Calculated properties

the midpoint of the 1/6[11-2](111) slip path in a random fcc Ag0.25Au0.75 alloy (without segregation) was studied in PBEsol on r²SCAN geometries (remark: not checked against measurements), where its generalized stacking fault energy equals 104 mJ/m².
Within r²SCAN, the midpoint of the 1/6[11-2](111) slip path in a random fcc Ir0.25Rh0.75 alloy (without segregation) (remark: not checked against measurements) is found to have a generalized stacking fault energy of 544 mJ/m².
the midpoint of the 1/6[11-2](111) slip path in a random fcc Cu0.833Ni0.167 alloy (without segregation) was studied in r²SCAN (remark: not checked against measurements), where its generalized stacking fault energy equals 211 mJ/m².
Within RPBE on r²SCAN geometries, the midpoint of the 1/6[11-2](111) slip path in a random fcc Cu0.75Pd0.25 alloy (without segregation) (remark: not checked against measurements) is found to have a generalized stacking fault energy of 145 mJ/m².
the midpoint of the 1/6[11-2](111) slip path in a random fcc Ir0.75Pt0.25 alloy (without segregation) was studied in PBEsol on r²SCAN geometries (remark: not checked against measurements), where its generalized stacking fault energy equals 559 mJ/m².
the midpoint of the 1/6[11-2](111) slip path in a random fcc Cu0.5Pd0.5 alloy (without segregation) was studied in PBEsol on r²SCAN geometries (remark: not checked against measurements), where its generalized stacking fault energy equals 194 mJ/m².
Within RPBE on r²SCAN geometries, the halfway point of the 1/2[1-11](110) slip path in a random bcc W0.25Ta0.75 alloy (without segregation) (remark: not checked against measurements) is found to have a generalized stacking fault energy of 921 mJ/m².
the midpoint of the slip by 1/2[1-11] on (110) in a random bcc Mo0.75Ta0.25 alloy (without segregation) was studied in r²SCAN (remark: not checked against measurements), where its generalized stacking fault energy equals 1634 mJ/m².
the halfway point of the 1/2[1-11](110) slip path in a random bcc Mo0.667Re0.333 alloy (without segregation) was studied in r²SCAN (remark: not checked against measurements), where its generalized stacking fault energy equals 1188 mJ/m².
Within RPBE on r²SCAN geometries, the (0001) generalized stacking fault at a displacement of ½ × 1/3[1-100] in random hcp Ru0.917W0.083 (without segregation) (remark: not checked against measurements) is found to have a generalized stacking fault energy of 829 mJ/m².
Within r²SCAN, the halfway point of the 1/2[1-11](110) slip path in a random bcc W0.833Re0.167 alloy (without segregation) (remark: not checked against measurements) is found to have a generalized stacking fault energy of 1624 mJ/m².
Within RPBE on r²SCAN geometries, the midpoint of the 1/6[11-2](111) slip path in a random fcc Ag0.75Mg0.25 alloy (without segregation) (remark: not checked against measurements) is found to have a generalized stacking fault energy of 76.3 mJ/m².
the midpoint of the 1/6[11-2](111) slip path in a random fcc Au0.917In0.083 alloy (without segregation) was studied in r²SCAN (remark: not checked against measurements), where its generalized stacking fault energy equals 51.3 mJ/m².
Within PBEsol on r²SCAN geometries, the midpoint of the 1/6[11-2](111) slip path in a random fcc Cu0.917Zn0.083 alloy (without segregation) (remark: not checked against measurements) is found to have a generalized stacking fault energy of 175 mJ/m².
the midpoint of the 1/6[11-2](111) slip path in a random fcc Cu0.75Au0.25 alloy (without segregation) was studied in RPBE on r²SCAN geometries (remark: not checked against measurements), where its generalized stacking fault energy equals 117 mJ/m².
the (0001) generalized stacking fault at a displacement of ½ × 1/3[1-100] in random hcp Ru0.833Ir0.167 (without segregation) was studied in RPBE on r²SCAN geometries (remark: not checked against measurements), where its generalized stacking fault energy equals 867 mJ/m².
the (0001) generalized stacking fault at a displacement of ½ × 1/3[1-100] in random hcp Ru0.833W0.167 (without segregation) was studied in RPBE on r²SCAN geometries (remark: not checked against measurements), where its generalized stacking fault energy equals 740 mJ/m².
the midpoint of the 1/6[11-2](111) slip path in a random fcc Ir0.833Ru0.167 alloy (without segregation) was studied in PBEsol on r²SCAN geometries (remark: not checked against measurements), where its generalized stacking fault energy equals 761 mJ/m².
Within PBEsol on r²SCAN geometries, the midpoint of the slip by 1/2[1-11] on (110) in a random bcc W0.833Ti0.167 alloy (without segregation) (remark: not checked against measurements) is found to have a generalized stacking fault energy of 1686 mJ/m².
A slip of u = 0.5b, with b = 1/2[1-11], on the (110) plane of tungsten (No. 229) (in a short supercell) was studied in r²SCAN (remark: not checked against measurements), where its generalized stacking fault energy equals 1951 mJ/m².
the midpoint of the 1/6[11-2](111) slip path in a random fcc Cu0.75Zn0.25 alloy (without segregation) was studied in RPBE on r²SCAN geometries (remark: not checked against measurements), where its generalized stacking fault energy equals 119 mJ/m².
Within PBEsol on r²SCAN geometries, the midpoint of the slip by 1/6[11-2] on (111) in a random fcc Ag0.5Au0.5 alloy (without segregation) (remark: not checked against measurements) is found to have a generalized stacking fault energy of 116 mJ/m².
A slip of u = 0.5b, with b = 1/6[11-2], on the (111) plane of silver (No. 225) (in a short supercell) was studied in PBEsol on r²SCAN geometries (remark: not checked against measurements), where its generalized stacking fault energy equals 118 mJ/m².
Within r²SCAN, the midpoint of the 1/6[11-2](111) slip path in a random fcc Cu0.917Ge0.083 alloy (without segregation) (remark: not checked against measurements) is found to have a generalized stacking fault energy of 142 mJ/m².
Within RPBE on r²SCAN geometries, the midpoint of the slip by 1/6[11-2] on (111) in a random fcc Ag0.833Al0.167 alloy (without segregation) (remark: not checked against measurements) is found to have a generalized stacking fault energy of 76.0 mJ/m².
Within PBEsol on r²SCAN geometries, the midpoint of the 1/6[11-2](111) slip path in a random fcc Ag0.917Al0.083 alloy (without segregation) (remark: not checked against measurements) is found to have a generalized stacking fault energy of 105 mJ/m².
Within r²SCAN, the halfway point of the 1/2[1-11](110) slip path in a random bcc Mo0.5Ta0.5 alloy (without segregation) (remark: not checked against measurements) is found to have a generalized stacking fault energy of 1314 mJ/m².
the midpoint of the 1/6[11-2](111) slip path in a random fcc Au0.75Pt0.25 alloy (without segregation) was studied in RPBE on r²SCAN geometries (remark: not checked against measurements), where its generalized stacking fault energy equals 108 mJ/m².
Within r²SCAN, the halfway point of the 1/2[1-11](110) slip path in a random bcc W0.667Ti0.333 alloy (without segregation) (remark: not checked against measurements; this method probably overstates the magnetism) is found to have a generalized stacking fault energy of 1260 mJ/m².
Within PBEsol on r²SCAN geometries, the midpoint of the slip by 1/6[11-2] on (111) in a random fcc Ir0.667Ru0.333 alloy (without segregation) (remark: not checked against measurements) is found to have a generalized stacking fault energy of 752 mJ/m².
the midpoint of the 1/6[11-2](111) slip path in a random fcc Cu0.833Zn0.167 alloy (without segregation) was studied in RPBE on r²SCAN geometries (remark: not checked against measurements), where its generalized stacking fault energy equals 127 mJ/m².
the halfway point of the 1/2[1-11](110) slip path in a random bcc W0.75V0.25 alloy (without segregation) was studied in r²SCAN (remark: not checked against measurements), where its generalized stacking fault energy equals 1843 mJ/m².